DFT results

* Al3Ga3P2As4 [Pm, #6], Sn replacing As (site 4 of 4), 1 in every 8 substituted: DFT-r2SCAN lattice parameter a 5.697 angstrom, unit-cell edge length b 3.943 angstrom, lattice constant c 12.00 angstrom, average distance from the dopant site to its 4 nearest neighbors 2.600 angstrom, per-atom volume change ΔV/V0 2.236 %
* TiHf6N7 [R-3m, #166], Se replacing N (site 1 of 4), 14.3% Se-doped: DFT-PBEsol density of states within about 0.4 eV of the Fermi energy 0.382 states/eV per atom
* ordered Sc2CuGa0.5Al0.5 [R-3m, #166], Si replacing Al, 1 in every 4 substituted: r2SCAN+SOC (remark: doubtful: it includes the strain energy of another functional's geometry) ΔE_sub -0.66 eV
* Al2IrRu3Ta2 [P4mm, #99], (110) facet, thickness t = 6.5 Å: DFT-r2SCAN density of states within about 0.2 eV of the Fermi energy 0.582 states/eV per atom
* Zn2Ti3O [P4132, #213], (001) facet, thickness t = 8.4 Å: WC (remark: doubtful: it includes the strain energy of another functional's geometry) surface energy per unit area 2.48 J/m2
* Zr2Y2N3 [C2/m, #12], (001) facet, thickness t = 16.6 Å: GAM work function φ 3.53 eV
* ordered In0.4Al0.6P [C2, #5]: DFT-r2SCAN lowest optical-branch frequency at the BZ center (negative for an imaginary mode) 91.34 1/cm
* BiCaO2I [I4mm, #107], (100) facet, thickness t = 9.9 Å: DFT-PBEsol ionization energy 4.29 eV
* LaPt2ZnSi [P4/nmm], (100) surface, 8.4 Å film: vdW-DF2 density of states within about 0.2 eV of the Fermi energy 0.644 states/eV per atom
* WV3 [Fm-3m, #225], (110) facet, thickness t = 8.5 Å: LDA+SOC density of states within about 0.2 eV of the Fermi energy 1.207 states/eV per atom
* CuGeSiP3, film, in (010) orientation,, around 8 Å in thickness, indices relative to the ordered structure's axes, outermost P exchanged for Sb: DFT (LDA) work function φ 4.92 eV
* Y3RhGa3Sn2 [P-62m]: DFT-HSE06 theoretical bandgap 0.00 eV
* BaSi2 [C2/m, #12], Ge replacing Si (site 2 of 2), 1 in every 16 substituted: HISS (remark: doubtful: the average over energy may be far from the value at the Fermi level itself, and can even change the other way) density of states within about 0.4 eV of the Fermi energy 0.277 states/eV per atom
* SrRuGe3 [I4mm]: vdW-DF-cx (remark: doubtful: it includes the strain energy of another functional's geometry) E_form -0.45 eV per atom
* Rh3NiGa2 [P-3m1], (11-20) surface, 4.2 Å film: DFT-PBEsol (remark: doubtful) density of states within about 0.2 eV of the Fermi energy 1.131 states/eV per atom
* AgPt12Mg3 [P4/mmm, #123], Li replacing Mg (site 1 of 2), 1 in every 6 substituted: DFT-HSE06 density of states within about 0.4 eV of the Fermi energy 0.607 states/eV per atom
* ordered In0.875Al0.125Sb [P1, #1], Pb replacing In (site 7 of 7), 1 in every 14 substituted: DFT-HSE06 theoretical energy of the lowest unoccupied state relative to the highest occupied state 0.000 eV
* cubic Laves phase Cr2Ta, Au replacing Ta, 1 in every 8 substituted: DFT-r2SCAN lattice parameter a 6.879 angstrom, average distance from the dopant site to its 16 nearest neighbors 2.873 angstrom, per-atom volume change ΔV/V0 -0.632 %
* K2NaInSb2 [Cmce], Pb substituting for In, 1 in 4: DFT-r2SCAN (remark: doubtful: the moment doesn't fit the electron count, so bands are partly filled on this k-mesh) net magnetic moment of the simulation cell (spin only) 0.834 μB, maximum atom-resolved spin moment 0.099 μB
* NiSiO3 [C2/c, #15], neutral O vacancy defect (site 1 of 3), 40 atoms/cell: DFT-HSE06 maximum atom-resolved spin moment 1.769 μB
* Li4SrAs2 [R-3m], (11-20) surface, 8.7 Å film: HISS E_vac − E_CBM 2.31 eV
* PtPdCaGe2 [P4/nmm, #129], (100) facet, thickness t = 8.6 Å: DFT-r2SCAN work function φ 4.13 eV
* FeV2O4 [Fd-3m], Mg substituting for Fe, 1 in 4: DFT-PBEsol lattice parameter a 8.303 angstrom, average distance from the dopant site to its 4 nearest neighbors 1.952 angstrom, per-atom volume change ΔV/V0 0.467 %
* CdV2Br6 [C2/m, #12]: rVV10 (remark: not the ground state) net magnetization 0.67 Bohr magnetons per atom
* PtNb2S4Se2 [C2/m], neutral Nb vacancy, 27-atom cell, from the pure elements: DFT (LDA) (remark: doubtful: it includes the strain energy of another functional's geometry) formation energy 6.53 eV
* GaMo2C [R3m, #160], Si replacing C, 1 in every 7 substituted: vdW-DF3-opt2 density of states within about 0.4 eV of the Fermi energy 0.569 states/eV per atom
* Nb3WMo6 [P21/m], (010) surface, 8.9 Å film: DFT-r2SCAN work function φ 4.46 eV
* PtNi3Cu2Al4 [P3m1], (11-20) surface, 6.0 Å film: DFT-r2SCAN average nearest-neighbor distance ⟨dNN⟩ 2.385 angstrom, slab thickness between the outermost nuclei 4.126 angstrom, minimum nearest-neighbour distance 2.336 angstrom
* MgIn2Se4 [P-42m], neutral In-on-Mg antisite, 28-atom cell, from the pure elements: DFT-r2SCAN formation energy 2.36 eV
* CdZnTe2 [R3m], In substituting for Zn, 1 in 7: PET-OMat-S (machine-learned potential) ΔE_sub 0.53 eV
* Ni9In2Sb [P4/mmm], neutral In-on-Ni antisite (site 4 of 4), 48-atom cell, from the pure elements: SevenNet-0 (machine-learned potential) formation energy 0.60 eV
* CuAg3 [P4/nmm, #129]: PET-OMAD-S (machine-learned potential) lowest optical-branch frequency at the BZ center (negative for an imaginary mode) 51.12 1/cm